Calculations on a Zn atom (bonded to 4 O; 1.61 Å from the defect) at an O vacancy (charge +2; the missing O was bonded to 1 In, 1 Ga and 2 Zn; nearest metals Zn at 1.6 Å, In at 2.3 Å, Zn at 2.3 Å, Ga at 2.7 Å and In at 3.4 Å) in melt-quenched amorphous InGaZnO4 (quench rate 270 K/ps) with DFT (r2SCAN) (remark: not checked against measurements; a learned potential made the glass; without the cell's charged background, about 0.2 eV higher per unit of positive charge; with the core hole its sign may differ) yield an initial-state zinc 1s core-electron binding energy minus its mean value in the film without defects of 0.04 eV and an initial-state contribution to the Zn 1s binding energy shift, referenced to the same atom with no defect present of -0.17 eV.
With DFT (r2SCAN), we obtain for a Zn atom (bonded to 4 O; 3.87 Å from the defect) at an O vacancy holding two H (charge 0; as two H on metals; the missing O was bonded to 4 Zn; nearest metals Zn at 1.9 Å, Zn at 2.0 Å, Zn at 2.1 Å, Zn at 2.1 Å and Zn at 3.7 Å) in amorphous oxide with a metal composition of In:Ga:Zn = 1:1:4 (remark: not checked against measurements; a learned potential made the glass; includes a lasting rearrangement of the glass; with the core hole its sign may differ) an initial-state zinc 1s core-electron binding energy minus its mean value in the film without defects of -0.03 eV and an initial-state contribution to the Zn 1s binding energy shift, referenced to the same atom with no defect present of 0.10 eV.
Calculations on a Zn atom (with a share of the trapped electrons; neighbours O at 1.98, 1.99 and 2.04 Å; nearest metal Ga at 2.42 Å; 2.37 Å from the defect) at interstitial H (charge -1; as a hydroxyl; nearest metals Zn at 2.4 Å, Zn at 2.4 Å, Zn at 2.5 Å, In at 2.8 Å and In at 2.9 Å) in amorphous oxide with a metal composition of In:Ga:Zn = 3:1:2 with DFT (r2SCAN) (remark: not checked against measurements; a learned potential made the glass; metals trap two of the electrons, and in HSE06 such forms are almost never as stable as charge +1; without the cell's charged background, about 0.2 eV higher per unit of positive charge; with the core hole its sign may differ) yield an initial-state zinc 1s core-electron binding energy minus its mean value in the film without defects of 0.46 eV and an initial-state contribution to the Zn 1s binding energy shift, referenced to the same atom with no defect present of 0.34 eV.
With DFT (r2SCAN), we obtain for a Zn atom (neighbours O at 1.90, 1.92, 2.02 and 2.15 Å; nearest metal Zn at 2.92 Å; 2.46 Å from the defect) at interstitial H (charge +1; as a hydroxyl; nearest metals Zn at 2.3 Å, Zn at 2.5 Å, Ga at 2.5 Å, In at 2.9 Å and Ga at 3.0 Å) in amorphous In-Ga-Zn oxide (In:Ga:Zn = 1:1:2) (remark: not checked against measurements; a learned potential made the glass; without the cell's charged background, about 0.2 eV higher per unit of positive charge; with the core hole its sign may differ) an initial-state zinc 1s core-electron binding energy minus its mean value in the film without defects of 0.39 eV and an initial-state contribution to the Zn 1s binding energy shift, referenced to the same atom with no defect present of -0.41 eV.
Calculations on a Zn atom (bonded to 5 O; 2.50 Å from the defect) at an O vacancy (charge +2; the missing O was bonded to 1 In, 1 Ga and 2 Zn; nearest metals In at 2.4 Å, Zn at 2.5 Å, Zn at 2.8 Å, Ga at 3.0 Å and Ga at 3.3 Å) in amorphous oxide with a metal composition of In:Ga:Zn = 1:3:2 with DFT (r2SCAN) (remark: not checked against measurements; a learned potential made the glass; without the cell's charged background, about 0.2 eV higher per unit of positive charge; with the core hole its sign may differ) yield an initial-state zinc 1s core-electron binding energy minus its mean value in the film without defects of 0.45 eV and an initial-state contribution to the Zn 1s binding energy shift, referenced to the same atom with no defect present of 0.26 eV.
Calculations on a Zn atom (bonded to 4 O; to 5 O without the defect; 3.51 Å from the defect) at an O vacancy (charge 0; the missing O was bonded to 1 In, 2 Ga and 1 Zn; nearest metals Ga at 1.6 Å, In at 1.6 Å, Zn at 1.9 Å, Ga at 3.2 Å and Ga at 3.2 Å) in amorphous oxide with a metal composition of In:Ga:Zn = 1:2:1 with DFT (r2SCAN) (remark: not checked against measurements; a learned potential made the glass; includes a lasting rearrangement of the glass; with the core hole its sign may differ) yield an initial-state zinc 1s core-electron binding energy minus its mean value in the film without defects of 0.04 eV and an initial-state contribution to the Zn 1s binding energy shift, referenced to the same atom with no defect present of 0.16 eV.
Calculations on a Zn atom (bonded to 4 O; 3.48 Å from the defect) at an O vacancy holding one H (charge -1; as H on metal; the missing O was bonded to 1 In and 2 Zn; nearest metals Zn at 1.8 Å, In at 2.1 Å, Zn at 2.8 Å, Zn at 2.8 Å and Zn at 3.0 Å) in amorphous oxide with a metal composition of In:Ga:Zn = 1:3:6 with DFT (r2SCAN) (remark: not checked against measurements; a learned potential made the glass; it may ionize in a larger cell; metals trap two of the electrons, and in HSE06 such forms are almost never as stable as charge +1; without the cell's charged background, about 0.2 eV higher per unit of positive charge; with the core hole its sign may differ) yield an initial-state zinc 1s core-electron binding energy minus its mean value in the film without defects of 0.05 eV and an initial-state contribution to the Zn 1s binding energy shift, referenced to the same atom with no defect present of -0.08 eV.
Calculations on a Zn atom (bonded to 4 O; 2.38 Å from the defect) at interstitial H (charge +1; as a hydroxyl; nearest metals Zn at 2.4 Å, Zn at 2.4 Å, In at 2.6 Å, Zn at 2.8 Å and Zn at 2.9 Å) in amorphous In-Ga-Zn oxide (In:Ga:Zn = 3:1:1) with DFT (r2SCAN) (remark: not checked against measurements; a learned potential made the glass; without the cell's charged background, about 0.2 eV higher per unit of positive charge; with the core hole its sign may differ) yield an initial-state zinc 1s core-electron binding energy minus its mean value in the film without defects of 0.34 eV and an initial-state contribution to the Zn 1s binding energy shift, referenced to the same atom with no defect present of 0.24 eV.
Calculations on a Zn atom (bonded to 4 O and 1 H; to 5 O without the defect; 1.94 Å from the defect) at an O vacancy holding one H (charge +1; as H on metal; the missing O was bonded to 1 In and 2 Zn; nearest metals Zn at 1.9 Å, In at 2.0 Å, Zn at 2.0 Å, In at 3.2 Å and Zn at 3.3 Å) in amorphous In-Zn-O with In:Zn = 1:2 with DFT (r2SCAN) (remark: not checked against measurements; a learned potential made the glass; without the cell's charged background, about 0.2 eV higher per unit of positive charge; with the core hole its sign may differ) yield an initial-state zinc 1s core-electron binding energy minus its mean value in the film without defects of 0.55 eV and an initial-state contribution to the Zn 1s binding energy shift, referenced to the same atom with no defect present of 0.89 eV.
Calculations on a Zn atom (bonded to 4 O; 3.52 Å from the defect) at interstitial H (charge -1; as a hydroxyl; nearest metals Zn at 2.1 Å, Zn at 2.3 Å, Ga at 2.3 Å, In at 2.7 Å and In at 3.0 Å) in amorphous oxide with a metal composition of In:Ga:Zn = 2:1:1 with DFT (r2SCAN) (remark: not checked against measurements; a learned potential made the glass; it may ionize in a larger cell; metals trap two of the electrons, and in HSE06 such forms are almost never as stable as charge +1; without the cell's charged background, about 0.2 eV higher per unit of positive charge; with the core hole its sign may differ) yield an initial-state zinc 1s core-electron binding energy minus its mean value in the film without defects of -0.34 eV and an initial-state contribution to the Zn 1s binding energy shift, referenced to the same atom with no defect present of -0.28 eV.
Calculations on a Zn atom (neighbours O at 1.89, 1.98, 2.00 and 2.03 Å; nearest metal Zn at 2.61 Å) in amorphous In-Zn-O with In:Zn = 1:3 (defect-free, quenched sample 2) with DFT (r2SCAN) (remark: not checked against measurements; a learned potential made the glass) yield an initial-state zinc 1s core-electron binding energy minus its mean value in the film without defects of 0.09 eV.
Calculations on a Zn atom (bonded to 4 O; 3.03 Å from the defect) at an O vacancy holding one H (charge -1; as H on metal; the missing O was bonded to 3 In and 1 Ga; nearest metals In at 2.2 Å, In at 2.2 Å, Ga at 2.6 Å, In at 2.9 Å and In at 3.0 Å) in amorphous oxide with a metal composition of In:Ga:Zn = 4:1:1 with DFT (r2SCAN) (remark: not checked against measurements; a learned potential made the glass; metals trap two of the electrons, and in HSE06 such forms are almost never as stable as charge +1; includes a lasting rearrangement of the glass; without the cell's charged background, about 0.2 eV higher per unit of positive charge; with the core hole its sign may differ) yield an initial-state zinc 1s core-electron binding energy minus its mean value in the film without defects of 0.37 eV and an initial-state contribution to the Zn 1s binding energy shift, referenced to the same atom with no defect present of 0.20 eV.
Calculations on a Zn atom (bonded to 4 O; 2.52 Å from the defect) at interstitial H (charge -1; as a hydroxyl; nearest metals Ga at 2.4 Å, Zn at 2.5 Å, Zn at 2.5 Å, Zn at 2.6 Å and Zn at 3.0 Å) in amorphous Ga-Zn oxide (Ga:Zn = 1:2) with DFT (r2SCAN) (remark: not checked against measurements; a learned potential made the glass; it may ionize in a larger cell; metals trap two of the electrons, and in HSE06 such forms are almost never as stable as charge +1; without the cell's charged background, about 0.2 eV higher per unit of positive charge; with the core hole its sign may differ) yield an initial-state zinc 1s core-electron binding energy minus its mean value in the film without defects of 0.36 eV and an initial-state contribution to the Zn 1s binding energy shift, referenced to the same atom with no defect present of 0.22 eV.
With DFT (r2SCAN), we obtain for a Zn atom (bonded to 4 O; 3.38 Å from the defect) at an O vacancy holding one H (charge +1; as H on metal; the missing O was bonded to 1 In and 3 Zn; nearest metals Zn at 1.8 Å, In at 2.1 Å, Zn at 2.4 Å, Zn at 2.4 Å and In at 3.6 Å) in amorphous In-Ga-Zn oxide (In:Ga:Zn = 5:1:6) (remark: not checked against measurements; a learned potential made the glass; without the cell's charged background, about 0.2 eV higher per unit of positive charge; with the core hole its sign may differ) an initial-state zinc 1s core-electron binding energy minus its mean value in the film without defects of 0.01 eV and an initial-state contribution to the Zn 1s binding energy shift, referenced to the same atom with no defect present of 0.02 eV.